First-principles data

1. C54 TiSi2(001) / 4 atomic planes of hcp Ti(0001) / C54 TiSi2(001) junction, bottom layer first, surface-cell ratio 7:19:7, strain ≤ 1.2%, close-packed rows twisted 11° at the lower interface and 11° at the upper, axes ordered a < b < c: DFT (r2SCAN) (remark: this method missed its lab check; an idealized interface; a lower structure may exist) Wad of the Ti/upper TiSi₂ interface 3.73 J/m²
2. L12 Al3Sc(111) / C11b WSi2(110) junction, bottom layer named first, 4:7 surface-cell coincidence, residual strain ≤ 2%, close-packed rows at 10° to those of the preceding crystal: DFT-PBEsol (remark: the same calculation in r2SCAN missed its lab check; an idealized interface) Wad (WSi₂ on Al₃Sc) 2.76 J/m²
3. fcc Rh(111) / 1 atomic plane of hcp Ru(0001) / fcc Rh(111) junction, listed from the bottom up, strained by up to 0.4%, close-packed rows parallel, the two leads twinned: RPBE (remark: the same calculation in r2SCAN missed its lab check; an idealized interface) interfacial adhesion energy between the Ru and the upper Rh 4.35 J/m²
4. interface of fcc Cu and C11b MoSi₂ with Cu(111) ∥ MoSi₂(110), listed bottom to top, 3:1 surface-cell match, strain ≤ 1.7%, close-packed rows parallel: RPBE (remark: the same calculation in r2SCAN missed its lab check; an idealized interface) interfacial work of adhesion, MoSi₂ overlayer on Cu 2.22 J/m²
5. hcp Ru(0001) / Pnma Ru2Si(010) junction, bottom layer named first, 12:2 surface-cell coincidence, residual strain ≤ 2.6%, close-packed rows at 5° to those of the preceding crystal: DFT-PBEsol (remark: the same calculation in r2SCAN missed its lab check; an idealized interface) interfacial work of adhesion, Ru₂Si overlayer on Ru 4.88 J/m²
6. MnP-type NiSi(010)–rock-salt TaN(111)–MnP-type NiSi(010) trilayer with 7 atomic planes of Ta-terminated TaN, films in order from the bottom, supercell of 3/10/3 surface cells, strained ≤ 2.3% to match, close-packed rows of each film at 7° then 7° to those of the film below: DFT-PBEsol (remark: the same calculation in r2SCAN missed its lab check; an idealized interface; a lower structure may exist) work of adhesion between TaN and upper NiSi 4.48 J/m²
7. N-terminated rock-salt TiN(111) / L12 Al3Sc(111) junction, listed bottom to top, 4:1 surface-cell match, strain ≤ 1.8%, close-packed rows parallel: RPBE (remark: the same calculation in r2SCAN missed its lab check; an idealized interface) Wad (Al₃Sc on TiN) 3.58 J/m²
8. the rock-salt TiN(001) / Al-terminated θ-CuAl2(110) junction, listed from the bottom up, matched at 12:5 surface cells, strained by up to 2.2%, each crystal's close-packed rows turned from the last one's by 16°: RPBE (remark: the same calculation in r2SCAN missed its lab check; an idealized interface; a lower structure may exist) Wad (CuAl₂ on TiN) 0.69 J/m²
9. C11b MoSi2(110) / one sheet of graphene / C11b MoSi2(110) junction, listed from the bottom up, matched at 4:13:4 surface cells, strained by up to 1.1%, each crystal's close-packed rows turned from the last one's by 16° then 16°, taking the sheet's zigzag rows: rev-vdW-DF2 (remark: the same calculation in r2SCAN missed its lab check; an idealized interface) work of adhesion (between the graphene and the upper MoSi2) 0.47 J/m²
10. bcc Mo(110) / 9 atomic planes of O-terminated monoclinic MoO2(010) / hcp Ru(0001) junction, films in order from the bottom, supercell of 23/6/27 surface cells, strained ≤ 4% to match, close-packed rows of each film at 5° then 24° to those of the film below: RPBE (remark: the same calculation in r2SCAN missed its lab check; an idealized interface; a layer is distorted or partly rebuilt; a lower structure may exist) ideal work of adhesion between the MoO₂ layer and the molybdenum below it 1.74 J/m², W_adh (MoO₂/upper Ru) 0.69 J/m²
11. N-terminated NaCl-type TiN(111)/fcc Cu(111) heterostructure, bottom layer named first, 9:13 surface-cell coincidence, residual strain ≤ 0.8%, close-packed rows at 14° to those of the preceding crystal: RPBE (remark: the same calculation in r2SCAN missed its lab check; an idealized interface) work of adhesion (WoA) at the bottom TiN/top Cu interface 0.97 J/m²
12. the coincidence interface of tetragonal WSi2(110) with N-terminated TiN(111), matched at 4:9 surface cells, rotated by 0.2°, TiN strained by 1.2% and 0.4%: r²SCAN+rVV10 (remark: the same calculation in r2SCAN missed its lab check; an idealized interface; a lower structure may exist) work of adhesion of the interface 3.05 J/m², work of separation for cleavage at the interface, each surface retaining its interfacial atoms 3.78 J/m²
13. the bcc Mo(110) / 4 atomic planes of bcc Ta(110) / bcc Mo(110) junction, listed from the bottom up, strained by up to 3.1%, close-packed rows parallel: DFT-PBEsol (remark: the same calculation in r2SCAN missed its lab check; an idealized interface) interfacial adhesion energy between the Ta and the upper Mo 6.12 J/m²
14. fcc Cu(111)/HfN(001)/fcc Cu(111) junction with 4 atomic layers of rock-salt HfN, bottom/middle/top, coincidence cell of 15:8:15 surface cells, strained by ≤ 1.8%, parallel close-packed rows, top and bottom leads aligned: DFT-PBEsol (remark: the same calculation in r2SCAN missed its lab check; an idealized interface) W_adh (HfN/upper Cu) 1.92 J/m²
15. bcc Mo(110) / 7 atomic planes of N-terminated WC-type TaN(0001) / bcc Mo(110) junction, bottom-up, matched 15:14:15 in-plane cells, ≤ 0.9% lattice strain, aligned close-packed directions: RPBE (remark: the same calculation in r2SCAN missed its lab check; an idealized interface) W_adh (TaN/upper Mo) 4.18 J/m²
16. fcc Ir(111)/CsCl-type RuSi(110) interface, listed bottom to top, 13:7 surface-cell match, strain ≤ 1%, close-packed rows parallel: DFT (r2SCAN) (remark: this method missed its lab check; an idealized interface) interfacial work of adhesion, RuSi overlayer on Ir 3.87 J/m²
17. the coincidence interface of Ir(111) with two sheets of graphene, matched at 13:16 surface cells, rotated by 13.9°, graphene strained by -0.5% and -0.5%: RPBE+D4 (remark: the same calculation in r2SCAN missed its lab check; an idealized interface) work of adhesion of the interface 0.75 J/m²
18. hcp Ru(0001) / fluorite PtAl2(110) junction, listed bottom to top, 15:4 surface-cell match, strain ≤ 1.5%, close-packed rows parallel: RPBE (remark: the same calculation in r2SCAN missed its lab check; an idealized interface; a lower structure may exist) interfacial work of adhesion, PtAl₂ overlayer on Ru 3.21 J/m²
19. the hcp Ru(0001) / C11b MoSi2(110) junction, listed from the bottom up, matched at 3:1 surface cells, strained by up to 1.9%, close-packed rows parallel: DFT (r2SCAN) (remark: this method missed its lab check; an idealized interface) interfacial work of adhesion, MoSi₂ overlayer on Ru 4.73 J/m²
20. fcc Cu(111) / Al3-terminated C15 Al2La(111) junction, bottom layer named first, 16:3 surface-cell coincidence, residual strain ≤ 0.8%, close-packed rows at 30° to those of the preceding crystal: DFT (r2SCAN) (remark: this method missed its lab check; an idealized interface; a lower structure may exist) interfacial work of adhesion, Al₂La overlayer on Cu 2.51 J/m²
21. the fcc Cu(001) / fcc Rh(001) junction, listed from the bottom up, coherent, strained by up to 3.1%, close-packed rows parallel: DFT (r2SCAN) (remark: this method missed its lab check; an idealized interface) work of adhesion between the lower Cu and the upper Rh 4.24 J/m²
22. hcp Ru(0001) / C40 VSi2(0001) junction, listed bottom to top, 3:1 surface-cell match, strain ≤ 1.7%, close-packed rows parallel: DFT-PBEsol (remark: the same calculation in r2SCAN missed its lab check; an idealized interface) interfacial work of adhesion, VSi₂ overlayer on Ru 5.29 J/m²
23. W2N (fcc metal with ordered N in half of its octahedral holes)(001) / fcc Ir(111) junction, bottom layer named first, 5:15 surface-cell coincidence, residual strain ≤ 2.1%, close-packed rows at 4° to those of the preceding crystal: DFT (r2SCAN) (remark: this method missed its lab check; an idealized interface; it has moments that may be an artifact; a lower structure may exist) work of adhesion (WoA) at the bottom W₂N/top Ir interface 4.46 J/m²
24. bcc Mo(110) / D022 Al3Ti(112) junction, listed bottom to top, 12:3 surface-cell match, strain ≤ 0.8%, close-packed rows parallel: RPBE (remark: the same calculation in r2SCAN missed its lab check; an idealized interface) interfacial work of adhesion, Al₃Ti overlayer on Mo 3.61 J/m²